First-principles data

DD-r2SCANH with spin-orbit coupling run on SnClF [Pnma] finished: smallest vertical gap relative to the band gap Eg, both from DD-r2SCANH = 0.03 eV
DD-r2SCANH with spin-orbit coupling run on SnF3 [R-3] finished: smallest vertical gap relative to the band gap Eg, both from DD-r2SCANH = 0.27 eV
DD-r2SCANH run on MgF6 [I4/mmm] finished: smallest vertical gap relative to the band gap Eg, both from DD-r2SCANH = 0.59 eV
DD-r2SCANH with spin-orbit coupling run on Ag2SiP2 [I-42d] finished: smallest vertical gap relative to the band gap Eg, both from DD-r2SCANH = 0.02 eV
DD-r2SCANH with spin-orbit coupling run on KBr3 [Pbca] finished: smallest vertical gap relative to the band gap Eg, both from DD-r2SCANH = 0.03 eV
DD-r2SCANH with spin-orbit coupling run on CaTaO2N [Pmc21] finished: smallest vertical gap relative to the band gap Eg, both from DD-r2SCANH = 0.06 eV
DD-r2SCANH with spin-orbit coupling run on BiCl3 [Immm] finished: smallest vertical gap relative to the band gap Eg, both from DD-r2SCANH = 0.23 eV
DD-r2SCANH with spin-orbit coupling run on LaBiO2Cl2 [P4mm] finished: smallest vertical gap relative to the band gap Eg, both from DD-r2SCANH = 0.33 eV